First-principles data

Formula, Symmetry, Case, Functional, Remark, Result
TiSiC2, P63mc, -3% biaxial strain in the (10-10) plane, DD-r²SCANH, -, calculated min. direct gap 1.532 eV
GaAl2P3, P3m1, at 4 GPa, DFT-PBEsol, -, calculated VBM–CBM gap 1.33 eV
Sn₄Si₃C, No. 156, +2.25% equibiaxial strain in (0001), DFT-PBEsol, without LO-TO splitting, ω_max(Γ) 526 1/cm
LaRu2GeP, I4mm, on the lattice of SrRu2GeP, HISS+SOC, -, calculated VBM–CBM gap 0.00 eV